Computed values

Within PBEsol, Y2Sc3N5 (space group C2/m) (+1.5% uniaxial strain along [100]) is found to have a longest Y–X distance (X = first-shell neighbor) of 2.420 angstrom and a mean transverse strain ε_trans of -0.281 %.
Within PBEsol, Al3N6Sc2Y (space group C2/m) (under biaxial strain of -1% in the (001) plane) is found to have a longest Y–X distance (X = first-shell neighbor) of 2.273 angstrom and a strain perpendicular to the (001) plane of 0.415 %.
Within r²SCAN, N6Sc5Y (space group Pmmm) (under biaxial strain of -1.6% in the (001) plane) is found to have a longest Y–X distance (X = first-shell neighbor) of 2.362 angstrom and a strain perpendicular to the (001) plane of 0.781 %.
Within r²SCAN, Y2SiGeO7 (space group Cm) (-1% uniaxial strain along [010]) is found to have a longest Y–X distance (X = first-shell neighbor) of 2.335 angstrom and a mean transverse strain ε_trans of 0.315 %.
LuO7Si2Y (space group C2) (ε_[001] = -0.8%, uniaxial) was studied in r²SCAN, where its longest Y–X distance (X = first-shell neighbor) equals 2.341 angstrom and its mean transverse strain ε_trans equals 0.278 %.
InN3ScY (space group Imm2) (under biaxial strain of -0.8% in the (001) plane) was studied in PBEsol, where its longest Y–X distance (X = first-shell neighbor) equals 2.368 angstrom and its strain perpendicular to the (001) plane equals 0.497 %.
YSc2AlN4 (space group C2/m) (+1% biaxial strain in the (100) plane) was studied in PBE, where its longest Y–X distance (X = first-shell neighbor) equals 2.362 angstrom and its strain perpendicular to the (100) plane equals -0.467 %.
Within PBEsol, As4Ga4ScTa2Y (space group C222) (ε_[100] = +2%, uniaxial) is found to have a longest Y–X distance (X = first-shell neighbor) of 3.437 angstrom and a mean transverse strain ε_trans of -0.299 %.
In3N6Sc2Y (space group C2/m) (under biaxial strain of +1.5% in the (010) plane) was studied in PBEsol, where its longest Y–X distance (X = first-shell neighbor) equals 2.421 angstrom and its strain perpendicular to the (010) plane equals -0.781 %.
Al3La2O9Y (space group Cmmm) (at a pressure of 6 GPa) was studied in PBEsol, where its longest Y–X distance (X = first-shell neighbor) equals 2.623 angstrom and its relative volume variation equals -2.652 %.
Within r²SCAN, orthorhombic CrO3Y (under biaxial strain of +1% in the (100) plane) (remark: not the ground state) is found to have a longest Y–X distance (X = first-shell neighbor) of 2.694 angstrom and a strain perpendicular to the (100) plane of -0.885 %.
M'-O4TaY (space group P2/c) (under biaxial strain of -2.4% in the (001) plane) was studied in PBEsol, where its longest Y–X distance (X = first-shell neighbor) equals 2.398 angstrom and its strain perpendicular to the (001) plane equals 1.695 %.
Within PBE, F3Y (space group Pnma) is found to have a longest Y–X distance (X = first-shell neighbor) of 2.367 angstrom.
Within PBEsol, CuNaS4Y2 (space group Cmcm) (ε_[001] = +1.5%, uniaxial) is found to have a longest Y–X distance (X = first-shell neighbor) of 2.766 angstrom and a mean transverse strain ε_trans of -0.436 %.